Simulation summary

* Rb2LiPuBr6 (rubidium lithium plutonium bromide) in P21/c, monoclinic: r2SCAN+U VBM offset between the two spin channels 1.01 eV, absolute difference between majority- and minority-spin CBM energies 1.72 eV
* Rb3Mn2PaO8 (rubidium manganese protactinium oxide) in C2, monoclinic: r2SCAN+U VBM offset between the two spin channels 1.65 eV, absolute difference between majority- and minority-spin CBM energies 1.39 eV
* Ag5PdF8 (silver palladium fluoride) in I-4, tetragonal: r²SCAN VBM offset between the two spin channels 0.17 eV, absolute difference between majority- and minority-spin CBM energies 1.03 eV
* AlCrV2O6 in R3: r2SCAN+U VBM offset between the two spin channels 1.24 eV, absolute difference between majority- and minority-spin CBM energies 1.20 eV
* NaPbCrCl6 (sodium lead chromium chloride) in P-31c, trigonal: r2SCAN+U+rVV10 VBM offset between the two spin channels 0.31 eV, absolute difference between majority- and minority-spin CBM energies 1.33 eV
* BaTi10O20 (barium titanium oxide) in P-1, triclinic: r2SCAN+U VBM offset between the two spin channels 2.76 eV, absolute difference between majority- and minority-spin CBM energies 0.04 eV
* CeO2SY in P3m1, trigonal: r²SCAN VBM offset between the two spin channels 2.67 eV, absolute difference between majority- and minority-spin CBM energies 0.31 eV
* Cl7TeTi3 in P3m1, trigonal: r2SCAN+U+rVV10 VBM offset between the two spin channels 0.79 eV, absolute difference between majority- and minority-spin CBM energies 0.50 eV
* Li4Pu3AsS8 in R-3m: r²SCAN VBM offset between the two spin channels 1.22 eV, absolute difference between majority- and minority-spin CBM energies 0.14 eV
* Sr3CoPtO6 (strontium cobalt platinum oxide) in C2/c, monoclinic: r2SCAN+U VBM offset between the two spin channels 0.21 eV, absolute difference between majority- and minority-spin CBM energies 0.14 eV
* GaTiV3Se8 (gallium titanium vanadium selenide) in R3m, rhombohedral: r²SCAN VBM offset between the two spin channels 0.30 eV, absolute difference between majority- and minority-spin CBM energies 0.50 eV
* Cs4CeF7 (cesium cerium fluoride) in C2/m, monoclinic: r2SCAN+U VBM offset between the two spin channels 3.50 eV, absolute difference between majority- and minority-spin CBM energies 0.01 eV
* Cr2GdK2O8Rb in C2, monoclinic: r2SCAN+U VBM offset between the two spin channels 2.19 eV, absolute difference between majority- and minority-spin CBM energies 0.79 eV
* Fr3CrF7 (francium chromium fluoride) in Pbam, orthorhombic: r2SCAN+U VBM offset between the two spin channels 0.00 eV, absolute difference between majority- and minority-spin CBM energies 1.48 eV
* Cu2NbO24P6V3 in P1, triclinic: r2SCAN+U VBM offset between the two spin channels 1.08 eV, absolute difference between majority- and minority-spin CBM energies 1.78 eV
* CsNa2MoF6 (cesium sodium molybdenum fluoride) in P21/c, monoclinic: r2SCAN+U VBM offset between the two spin channels 3.14 eV, absolute difference between majority- and minority-spin CBM energies 0.10 eV
* Ba4Fe3MoO12 (barium iron molybdenum oxide) in P4/mmm, tetragonal: r2SCAN+U VBM offset between the two spin channels 0.06 eV, absolute difference between majority- and minority-spin CBM energies 1.04 eV
* N3PPu3 in R-3, rhombohedral: r²SCAN VBM offset between the two spin channels 0.71 eV, absolute difference between majority- and minority-spin CBM energies 0.78 eV
* Ca2PtPuO6 (calcium platinum plutonium oxide) in C2/m, monoclinic: r2SCAN+U VBM offset between the two spin channels 0.22 eV, absolute difference between majority- and minority-spin CBM energies 1.52 eV
* ClSeV in C2/m, monoclinic: r2SCAN+rVV10 VBM offset between the two spin channels 0.96 eV, absolute difference between majority- and minority-spin CBM energies 0.55 eV
* Ba2YbNbO6 in Fm-3m: r²SCAN VBM offset between the two spin channels 0.45 eV, absolute difference between majority- and minority-spin CBM energies 2.07 eV
* C2O6V in C2/c, monoclinic: r2SCAN+U VBM offset between the two spin channels 0.76 eV, absolute difference between majority- and minority-spin CBM energies 0.71 eV
* Rb3La3PaS8 (rubidium lanthanum protactinium sulfide) in R-3m, rhombohedral: r2SCAN+rVV10 VBM offset between the two spin channels 2.38 eV, absolute difference between majority- and minority-spin CBM energies 0.08 eV
* SrCoPuO5 (strontium cobalt plutonium oxide) in C2/c, monoclinic: r2SCAN+U VBM offset between the two spin channels 0.09 eV, absolute difference between majority- and minority-spin CBM energies 0.84 eV
* F3Mn2O in Pnma, orthorhombic: r2SCAN+U VBM offset between the two spin channels 1.76 eV, absolute difference between majority- and minority-spin CBM energies 1.89 eV
* As2MgO7V in P21/c, monoclinic: r2SCAN+U VBM offset between the two spin channels 0.59 eV, absolute difference between majority- and minority-spin CBM energies 0.65 eV
* Sr16V12O39 (strontium vanadium oxide) in P1, triclinic: r2SCAN+U VBM offset between the two spin channels 0.03 eV, absolute difference between majority- and minority-spin CBM energies 0.32 eV
* Br2Cl4GdRb3 in C2, monoclinic: r2SCAN+rVV10 VBM offset between the two spin channels 0.03 eV, absolute difference between majority- and minority-spin CBM energies 1.12 eV
* KMo2Br11 (potassium molybdenum bromide) in P-1, triclinic: r2SCAN+U+rVV10 VBM offset between the two spin channels 0.29 eV, absolute difference between majority- and minority-spin CBM energies 1.87 eV
* Ac2AgPuO8 in P-1: r²SCAN VBM offset between the two spin channels 0.01 eV, absolute difference between majority- and minority-spin CBM energies 0.21 eV
* RbCeCu2F8 (rubidium cerium copper fluoride) in I422, tetragonal: r2SCAN+U VBM offset between the two spin channels 2.11 eV, absolute difference between majority- and minority-spin CBM energies 2.42 eV
* ZnCrTeO6 in P-31c: r²SCAN VBM offset between the two spin channels 0.88 eV, absolute difference between majority- and minority-spin CBM energies 1.27 eV